DFT results

Calculations on neutral V_Ni in NiAg2Cu5 [Pmmm, orthorhombic] (32-atom supercell, referenced to the pure elements) with SevenNet-l3i5 (machine-learned potential) yield a defect formation energy of 1.00 eV.

Calculations on a neutral Cu vacancy in AuCu4In [F-43m] (24-atom cell, from the pure elements) with optB86b-vdW (remark: doubtful: it includes the strain energy of another functional's geometry) yield a defect formation energy of 0.65 eV.

Calculations on a neutral In vacancy in InAlBSb3 [Imm2] (30-atom cell, from the pure elements) with r2SCAN+SOC (remark: doubtful: it includes the strain energy of another functional's geometry) yield a defect formation energy of 0.88 eV.

Calculations on neutral In_i in In4Ga3Te6Se [P-1, triclinic] (28-atom supercell, referenced to the pure elements) with PET-OMat-S (machine-learned potential) yield a defect formation energy of 0.49 eV.

Calculations on a neutral Mg interstitial in Mg2Cd3Zn3O8 [Pm] (32-atom cell, from the pure elements) with DFT (r2SCAN) yield a defect formation energy of -0.31 eV.

With SevenNet-0 (machine-learned potential), we obtain for neutral V_Pd in SrScPd2Al [I-4m2, tetragonal] (25-atom supercell, referenced to the pure elements) a defect formation energy of 1.94 eV.

With DFT (r2SCAN), we obtain for neutral V_Au in Ca2AuO2Br [R-3m, rhombohedral] (24-atom supercell, referenced to the pure elements) a defect formation energy of 2.41 eV.

With PET-OMAD-S (machine-learned potential), we obtain for neutral Ga_Y in Mg3Y3Cu2Ga [P31m, trigonal] (27-atom supercell, referenced to the pure elements) a defect formation energy of 0.94 eV.

With PET-OMat-S (machine-learned potential), we obtain for neutral V_Ti (site 2 of 2) in ordered Hf0.2Ti0.8C [R-3m, rhombohedral] (40-atom supercell, referenced to the pure elements) a defect formation energy of 8.61 eV.

With MACE-MPA-0 (machine-learned potential), we obtain for neutral V_Pb in LiNbO3-type ZnPbO3 (40-atom supercell, referenced to the pure elements) a defect formation energy of 6.81 eV.

Calculations on neutral Sn_i in ordered Sn0.6Ge0.4 [I-4m2, tetragonal] (30-atom cell, Sn-rich growth conditions) with DFT (PBEsol) yield a defect formation energy of 1.89 eV.

Calculations on neutral Al_Mo in Ti3Mo2Al [P4/mmm, tetragonal] (24-atom supercell, referenced to the pure elements) with r2SCAN+rVV10 yield a defect formation energy of -1.13 eV.

Calculations on a neutral C vacancy in Hf4GaC2Se [P-6m2] (32-atom cell, from the pure elements) with MACE-MPA-0 (machine-learned potential) yield a defect formation energy of 2.97 eV.

With hybrid DFT (HSE06), we obtain for neutral V_O (3-fold site) in Ca5Bi3O12 [P-62m, hexagonal] (40-atom supercell, referenced to the pure elements) (remark: doubtful: it includes the strain energy of another functional's geometry) a defect formation energy of 1.47 eV.

Calculations on neutral V_Rb in ordered Cs0.5Rb0.5H [Cmmm, orthorhombic] (+1.2% biaxial (110) strain, 32-atom supercell, elemental reference states) with LAK (remark: doubtful: it includes the strain energy of another functional's geometry) yield a defect formation energy of 2.67 eV.

Calculations on neutral V_W in Ta4Nb3W [P4/mmm, tetragonal] (32-atom supercell, referenced to the pure elements) with PET-OMat-S (machine-learned potential) yield a defect formation energy of 2.92 eV.